Simulation summary

Crystal, Symmetry, Case, Method, Remark, Result
4H-CSi, "P6_3mc, #186", "pair made of a Ti atom occupying a Si lattice site and a S atom occupying a C lattice site, 4H polytype, charge 0, C3v symmetry, atom: the defect's S, with 3 Si and 1 Ti as neighbours", HSE06 at r2SCAN's lattice, -, largest wavenumber from the one-atom partial Hessian (rest of the lattice frozen) 414 cm^-1
first transition state in the aqueous cleavage of the Si-O bond of Si(OSiH3)3-OH (a cluster model of SiO2) by HF2⁻ with NH4⁺, -, "3 further explicit waters, etchant at 1 mol/L, its parts already together, associative path; at this point: Si-F forms", B3LYP-D4/C-PCM, -, Si–O(leaving group) distance 1.654 Å; imaginary-mode frequency ν_i (magnitude) 137 cm^-1; d(Si–F) of the forming bond 2.245 Å; angle θ between the incipient bond and the bond to the leaving group (LG) 79 deg
aqueous cleavage of the Si-O bond of SiF2-O in the ring SiF2O(SiH2O) (a cluster model of strained SiO2) by F⁻, -, "associative pathway, 3 additional explicit waters, etchant concentration 1 mol/L", DLPNO-CCSD(T)/CBS//B3LYP-D4 plus ωB97M-V/SMD solvation, "this method missed its lab check; the change with temperature is unreliable; rough, as its top isn't a saddle", lg(k/s⁻¹) per bond from Eyring theory at 80 °C and c(etchant) = 1 mol/L 5.3
a-InGaZnO4 (cooling rate 270 K/ps), -, "Ga atom (bonded to 4 O; 3.04 Å from the defect) at an O vacancy holding one H (charge -1; as H on metal; the missing O was bonded to 2 In and 1 Ga; nearest metals In at 1.8 Å, Ga at 2.1 Å, In at 2.4 Å, In at 3.5 Å and Ga at 3.5 Å)", HSE06 on r2SCAN geometries, "such values missed their lab check; a learned potential made the glass; it may ionize in a larger cell; metals trap two of the electrons, and in HSE06 such forms are almost never as stable as charge +1; the sign means little, as η is near 1", ⁷¹Ga quadrupolar coupling constant C_Q -15.9 MHz
bare C54-phase TiSi2(001), -, "surface Ti atom (bonded to 6 Si, and to 2 O of the adsorbate; 0.1 Å above the adsorbate-free surface's top heavy atom) beside intact adsorbed RuO4, adsorbed at an areal density of 0.64/nm²", r2SCAN ΔSCF on r2SCAN+rVV10 geometries, "its lab check passed, but had no case like this; the thin slab distorts; the surface is metastable, as it has a lower form; partly dissociated, with a bond stretched by over 18%; its calibration, in a metal, may not carry over; at best metastable, as a reacted form is lower; a bond of the surface opens", "Ti 2p3/2 core-level binding energy (CLBE, Fermi-level reference, aligned to one measured peak) 454.37 eV"
a bilayer of H-WSTe (S-W-Te from the bottom) on WSe2 in AbA AcA stacking, -, "sites lettered from the bottom, anions in capitals, strained to a common lattice", DFT-LDA, not checked against measurements, ΔE relative to AbA BaB stacking 70.83 meV per unit cell; d_int (distance between the layers' facing atomic planes) 3.654 Å; potential step (top vacuum minus bottom vacuum) 1328.8 mV
H2 adsorbed on Ru(0001) precovered with 1.9 dmbd per nm², -, "1.59 nm² cell, dmbd: 2,3-dimethylbutadiene", rev-vdW-DF2, an adsorbed state may be short-lived, q_Bader(ads) -0.10 e; adsorption-induced work function change 0.00 eV; highest-frequency harmonic mode of the adsorbate 2010 cm^-1
amorphous oxide with a metal composition of In:Ga:Zn = 1:4:1, -, "Ga atom (bonded to 4 O at 1.82 to 1.94 Å), no defects, quench #2", HSE06 on r2SCAN geometries, such values missed their lab check; a learned potential made the glass, ⁷¹Ga quadrupolar coupling constant C_Q 25.1 MHz
amorphous In-Ga-Zn oxide (In:Ga:Zn = 4:2:3), -, "Ga atom (bonded to 5 O; to 4 O without the defect; 3.28 Å from the defect) at an O vacancy holding one H (charge -1; as H on metal; the missing O was bonded to 2 In and 1 Zn; nearest metals In at 1.7 Å, In at 2.1 Å, Zn at 2.1 Å, In at 3.4 Å and In at 3.5 Å)", r²SCAN, "such values missed their lab check; a learned potential made the glass; metals trap two of the electrons, and in HSE06 such forms are almost never as stable as charge +1; the sign means little, as η is near 1", ⁷¹Ga quadrupolar coupling constant C_Q 17.3 MHz; electric field gradient asymmetry parameter 0.99
H interstitial in amorphous Ga-Zn-O (Ga:Zn = 1:2), -, "sample #4 (156 atoms), Fermi level at the CBM, relative to ½H2", r²SCAN, "a learned potential made the glass; the activation energy is too high, to judge by measurements", "formation plus migration energy for long-range diffusion, from the lowest-energy site, charge state +1 0.40 eV"
NTi, "Fm-3m, #225", "interstitial B atom, in equilibrium with B2H6 and H2 at 1 bar each, compound phases excluded", PBEsol on rescaled r2SCAN geometries, not checked against measurements, base-10 logarithm of the solid solubility of boron at 100 °C in atoms per matrix atom -56.7; base-10 logarithm of the solid solubility of boron at 400 °C in atoms per matrix atom -29.0; base-10 logarithm of the solid solubility of boron at 800 °C in atoms per matrix atom -16.1
substitutional W on Cu sites at the θ-CuAl2 (101)[010] symmetric tilt boundary, -, 4.34 at/nm² of solute, r2SCAN + Landauer transport, this method missed its lab check on pure metals' clean boundaries; a lower structure of the clean boundary exists; the solute changed the boundary's structure; may not be converged, segregation-induced change in GB specific resistance 1.79 fΩ m²; RA product 2.45 fΩ m²; R̄ 70.6 %; Landauer G/A 0.2874 ×10¹⁵ S/m²
amorphous SiO2 film surface with an areal OH density of 4.1/nm², -, "(1,3-cyclohexadiene)(p-cymene)ruthenium adsorbed on a full inhibitor layer of bis(dimethylamino)dimethylsilane (bound by SiMe2(NMe2)2 + H* → SiC4H12N* + C2H7N; 2.1 per nm²), surface cell area 1.45 nm²", transition-state theory on r2SCAN+rVV10, not checked against measurements; one patch of a glass that a learned potential made; the slab has a lower form; with estimated vibrations, "Arrhenius activation energy E_a,des for desorption of the intact molecule, T = 250 °C 0.72 eV; log10(A_des / s⁻¹) for molecular desorption at 250 °C 18.9; log10 of the rate constant for non-dissociative desorption in s⁻¹ at 150 °C 10.4; log10 of the rate constant for non-dissociative desorption in s⁻¹ at 250 °C 12.0; log10 of the rate constant for non-dissociative desorption in s⁻¹ at 350 °C 13.1"
gas-phase dissociative electron attachment e⁻ + Mo(iPrCp) → Mo + iPrCp⁻, -, -, PBE0-D3(BJ)//ωB97X-D3(BJ), not checked against measurements, thermodynamic energy threshold E_thr at 0 K 0.49 eV
elementary step *Mo((CH3)3CN)(N(CH3)2) → *Mo(N(CH3)2) + *(CH3)3CN over Mo(111), -, -, harmonic transition-state theory on optB88-vdW//rev-vdW-DF2, the same calculation in rev-vdW-DF2 missed its lab check on barriers, "log₁₀ of the forward rate constant k_f (s⁻¹) at 200 °C -0.1; log₁₀ of the forward rate constant k_f (s⁻¹) at 300 °C 2.1; log₁₀ of the forward rate constant k_f (s⁻¹) at 400 °C 3.7; log10 of the reverse rate constant in s⁻¹ at 300 °C, per site at unit coverages 5.9"
a-In-Zn-O (cation ratio In:Zn = 1:3), -, "In atom (bonded to 6 O at 2.10 to 2.29 Å), no defects, quench #1", HSE06 on r2SCAN geometries, "such values missed their lab check, which had only other elements; a learned potential made the glass", ¹¹⁵In quadrupolar coupling constant C_Q -243 MHz
pair of neutral Cd and In atoms in vacuum, -, "lowest-energy electronic solution found, vs. two non-interacting atoms", scalar-relativistic r2SCAN, not checked against measurements, E_int at R = 2.4 Å 0.257 eV; E_int at R = 2.6 Å -0.207 eV; E_int at R = 2.8 Å -0.368 eV
the reaction CH2C(N)NH* → CH2C(N)N* + H* on Ni/Si-terminated NiSi(111), -, -, harmonic transition-state theory on rev-vdW-DF2, this method missed its lab check on barriers; the surface itself rearranges, "log₁₀ of the forward rate constant k_f (s⁻¹) at 200 °C -0.7; log₁₀ of the forward rate constant k_f (s⁻¹) at 300 °C 1.8; log₁₀ of the forward rate constant k_f (s⁻¹) at 400 °C 3.5; log10 of the reverse rate constant in s⁻¹ at 300 °C, per site at unit coverages 1.2"
Σ51 (551)[1-10] symmetric tilt grain boundary in rock-salt HfN, -, -, LAK + Landauer transport, the same calculation in r2SCAN missed its lab check on pure metals' clean boundaries; a lower structure may exist, RA product 0.851 fΩ m²; R̄ 49.4 %; Landauer G/A 0.5808 ×10¹⁵ S/m²
gas-phase dissociative ionization e⁻ + OsMe3 → OsMe2 + CH3⁺ + 2 e⁻, -, -, B2GP-PLYP-D3(BJ)//ωB97X-D3(BJ), not checked against measurements, thermodynamic energy threshold E_thr at 0 K 12.39 eV
amorphous In-Ga-Zn oxide (In:Ga:Zn = 2:1:2), -, "O atom (neighbours Ga at 1.90 Å (which has 3 O), In at 2.19 Å (6 O), In at 2.20 Å (6 O), Zn at 2.42 Å (6 O); 3.03 Å from the defect) at an O vacancy (charge +1; the missing O was bonded to 3 In and 1 Ga; nearest metals Ga at 1.8 Å, In at 2.4 Å, In at 2.4 Å, In at 2.5 Å and Ga at 3.6 Å)", r²SCAN, a learned potential made the glass; this form is never the stable one in HSE06, s contribution to the local spin moment in the PAW sphere 0.004 electrons; α minus β p-electron population in the atom's PAW sphere 0.048 electrons
CoSi, "P2_13, #198", "unsupported (110) film with a thickness of 1.24 nm, made, 24 atomic planes, top and bottom surfaces Si-terminated, each truncated 0.58 Å outside the adjacent Co/Si plane", RPBE on rescaled r2SCAN geometries, functionals differ widely on its moments, maximum atomic magnetic moment 0.48 Bohr magnetons; lowest site magnetic moment (largest moment taken as positive) -0.01 Bohr magnetons; net magnetic moment per 32-atom cell (sum of atomic moments) 2.46 Bohr magnetons
Al3Ti, "I4/mmm, #139", "Cu atom occupying an Al lattice site, Al on 4d in the ideal crystal, tetragonal D0_22 polymorph", r2SCAN + defect scattering theory, not checked against measurements, "orientationally averaged specific residual resistivity (dilute limit) 5.82 μΩ cm per at.%; dρ_0,a/dc (c → 0) 5.39 μΩ cm per at.%; dilute-limit defect resistivity per at.% for current along c 6.68 μΩ cm per at.%"
"SiF adlayer/TiSi(210) (Si-terminated, b < c < a)", -, supercell area of 0.97 nm², RPBE//rev-vdW-DF2, not checked against measurements; lies above a mixture of thinner and denser layers in rev-vdW-DF2, "mean energy of formation per adspecies at a surface density of 4.1 nm⁻², relative to HF(g), SiH4(g) and H2(g) -1.01 eV"
C, Fd-3m, "Mn on C's site, charge +1, 2 unpaired electrons, no free-carrier scattering, 1e20 defects/cm³", r2SCAN + T-matrix and Boltzmann transport, this method missed its lab check on dopants that give free carriers; leaves out scattering by the defect's spin or reorientation, lattice contribution to the thermal conductivity at 200 K 956 W m⁻¹ K⁻¹; lattice contribution to the thermal conductivity at 400 K 503 W m⁻¹ K⁻¹; lattice contribution to the thermal conductivity at 600 K 431 W m⁻¹ K⁻¹
Ir(NO)⁻ formation from gaseous Ir(CO)(NO) by electron-induced dipolar dissociation with loss of CO⁺, -, -, PBE0-D3(BJ)//ωB97X-D3(BJ), not checked against measurements, thermodynamic energy threshold E_thr at 0 K 15.23 eV
cross-layer V_Se–V_Se divacancy in free-standing monolayer 1T-PtSe2, -, -, rev-vdW-DF2, depends on the cell's size; not checked against measurements, binding energy of the complex for neutral defects (positive means attraction) -0.41 eV
amorphous In-Ga-Zn oxide (In:Ga:Zn = 4:1:1), -, "In atom (bonded to 5 O; 2.48 Å from the defect) at an O vacancy (charge +2; the missing O was bonded to 3 In and 1 Zn; nearest metals In at 2.4 Å, In at 2.4 Å, In at 2.5 Å, Zn at 2.5 Å and Zn at 3.2 Å)", r²SCAN, "such values missed their lab check, which had only other elements; a learned potential made the glass", ¹¹⁵In quadrupolar coupling constant C_Q 452 MHz; electric field gradient asymmetry parameter 0.38
amorphous HfO2 film surface with an areal OH density of 6.7/nm², -, "reaction O-[C4H12NSi]* + Hf(MeCp)2Me2 → O-Hf(MeCp)2Me* + [C4H12NSi]Me (Hf(MeCp)2Me2 = dimethylbis(methylcyclopentadienyl)hafnium) at a full inhibitor layer of bis(dimethylamino)dimethylsilane (bound by SiMe2(NMe2)2 + H* → SiC4H12N* + C2H7N; 1.7 per nm²), less one molecule per cell,, 1.19 nm² periodic slab, gas held at 10 Pa", transition-state theory on optB88-vdW//r2SCAN+rVV10, not checked against measurements; an unconfirmed saddle; one patch of a glass that a learned potential made; other bonds change too; with estimated vibrations, "common logarithm of the net per-site reaction rate in s⁻¹ at 150 °C, competition from other reactions ignored -23.4; common logarithm of the net per-site reaction rate in s⁻¹ at 250 °C, competition from other reactions ignored -17.2; common logarithm of the net per-site reaction rate in s⁻¹ at 350 °C, competition from other reactions ignored -14.8"
clean α-Al2O3(0001) surface, -, "surface Al atom (bonded to 3 O, and to F of the adsorbate; 0.3 Å above the adsorbate-free surface's top heavy atom) beside intact adsorbed ClF3, adsorbed at an areal density of 0.73/nm²", PBEsol ΔSCF on r2SCAN+rVV10 geometries, "its lab check passed, but had no case like this; at best metastable, as a reacted form is lower", Al 2p3/2 BE shift from the substrate signal 0.11 eV
the gas-phase ion-pair formation e⁻ + HfO → Hf⁺ + O⁻ + e⁻, -, -, ωB97M-V//ωB97X-D3(BJ), "not checked against measurements; includes a large, rough spin-orbit shift; spin-contaminated; an atom's spin-orbit lowering may be too small", thermodynamic energy threshold E_thr at 0 K 13.19 eV
W, Im-3m, "free-standing 0.22 nm thick (110) film, 1 atomic layer, 300 K, current along [1-1-1]", PBEsol + non-self-consistent spin-orbit coupling on rescaled r2SCAN geometries, not checked against measurements, ballistic-limit G/W (chemical potential shift Δμ = -0.2 eV) 8.50 G₀/nm; ballistic-limit G/W (chemical potential shift Δμ = -0.1 eV) 8.37 G₀/nm; ballistic-limit G/W (chemical potential shift Δμ = +0.1 eV) 8.49 G₀/nm; ballistic-limit G/W (chemical potential shift Δμ = +0.2 eV) 8.75 G₀/nm